DFT results

formula, space group, case, method, only thermodynamically stable charge state [e]
ordered Ga0.25Al0.75P, No. 215, "In at the Al position (In_Al), an ordered alloy", HSE06 hybrid DFT, 0.00